DFT results

| Crystal | Space group | Case | Method | Remark | Result | lab value |
|---|---|---|---|---|---|---|
| ScHf2Nb | Pmm2 | Na substituting for Hf (next to 6 Hf, 2 Nb and 4 Sc), 25% Na | PBEsol | - | density of states within about 0.4 eV of the Fermi level 1.050 states/eV per atom | - |
| MoAlB MAB phase | Cmcm | (001) slab, 7.7 Å film | LDA | doubtful: the k-mesh, or the interpolation on it, may be too coarse | work function 4.63 eV | - |
| monoclinic AlBN2 | Cm | (010) slab, 4.1 Å film | optB88-vdW | - | electron affinity 3.83 eV | - |
| Si-I | - | (001) slab, 6.8 Å film, hydrogen-capped | LDA | - | ionization energy 5.35 eV | - |
| monoclinic GeSi2N4 | Cc | neutral Ge-site vacancy, 28-atom cell | LDA | - | calculated widest gap near the Fermi level 2.826 eV; calculated gap between filled and empty levels 0.000 eV | - |
| tetragonal GaPO4 | I-4 | (100) slab, 7.5 Å film | PBE | - | mean distance to the nearest neighbour 1.596 Å; distance between the film's outermost nuclei 6.872 Å; shortest distance between two atoms 1.465 Å | - |
| orthorhombic CsO3Cl | Pmn2_1 | (100) slab, 13.1 Å film | PBE | - | ionization energy 6.29 eV | - |
| orthorhombic MnP | Pnma | neutral P antisite on the Mn site, 32-atom cell | r2SCAN | - | density of states within about 0.4 eV of the Fermi level 0.464 states/eV per atom; spin polarisation near the Fermi level -41.02 %; net spin moment of the cell 17.88 μB; largest spin moment on one atom 1.933 μB | - |
| orthorhombic LaY2S3 | Immm | - | PBE | - | energy of formation -2.05 eV/atom | - |
| Rh2O3(II)-type Al2O3 | - | (010) slab, 9.6 Å film | PBE+D3(BJ) | doubtful: it includes the strain energy of another functional's geometry | surface energy 2.42 J/m2 | Al2O3 (phase not stated): mean surface energy 0.905 J/m² (face) |
| rhombohedral Ta2Ag3W3 | R-3m | - | PET-OMat-S (machine-learned potential) | - | volume 17.0 Å³/atom | - |
| CdHgSe2 | P3m1 | (11-20) surface, 8.8 Å film | PBE | - | ionization energy 5.64 eV | - |